{"compound": "cation-codoped polar orthorhombic HfO2 containing Y (6.25% of cation sites) and Nb (6.25% of cation sites)", "system": "epitaxial constraint: polar phase (001), biaxial strain +2%, orientation of lowest energy for this phase, 1 SQS, Hf28Y2Nb2O64", "method": "r2SCAN+rVV10", "remark": "not checked against measurements", "energy referenced to the polar Pca21 film [meV per formula unit]": -12.3}